Computed values

Compound  Space group  Method  Remark  CBM effective mass [m_0]
Cl6InSb  P312, no. 149  rVV10  -  0.72
F2O6P2Te  P-3, no. 147  mTASK  doubtful  1.73
Cd3Ga3I3SeTe2  P31m, no. 157  MS-PBEl  -  0.14
Cl4K2Yb  I4/mmm, no. 139  HSE06  -  0.45
Al3PBi2  P3m1  TASK  -  0.25
SrSnF6  R-3  SOGGA11  doubtful  0.74
AsF4O4Sb3  P1, no. 1  r²SCAN+D3(BJ)  doubtful: it relaxed to a cell whose proportions differ from the given one's by over 8%  1.14
AlH5K2  P4/mmm, no. 123  r2SCAN  -  0.50
GaLiPtZr  F-43m, no. 216  LDA  -  1.93
CdSc2SeTe3  P1, no. 1  r²SCAN+D3(BJ)-ATM+SOC  doubtful  0.96
Cd7Se6Te  R3m, no. 160  r2SCAN  -  0.09
MgGa2Se4  I-4  vdW-DF3-opt2  -  0.16
S6SrTa2  P-31m, no. 162  r²SCAN+D3(BJ)  doubtful  1.24
As2BrLaO4  P4/mmm, no. 123  LDA  -  0.17
BiSe3Si  R-3, no. 148  rVV10  -  0.13
Hg2Mg3O5  R-3m, no. 166  PBEsol  -  0.17
AgY2AsTe2  I-4m2  LDA  -  1.21
Br6LaNaSr  P3, no. 143  HSE06  doubtful  1.48
NaZn2GaO4  I-42m  r2SCAN  -  0.27
PbSSe2TeZn3  Cm, no. 8  r2SCAN  -  0.26
CsGaTe2  P42/m, no. 84  HSE06  -  0.57
N4Si2SrZn  I-4, no. 82  WC  -  0.33
Cd3Te4Zn  Pmm2, no. 25  PBEsol  -  0.06
Ge5SSe2Te2  Cm, no. 8  HSE12s  -  0.25